DFT results

Formula	Space group	Case	Functional	Calculated band gap [eV]
FeCo3B2	Fmm2	(110) surface, 5.5 Å film	PBE	0.00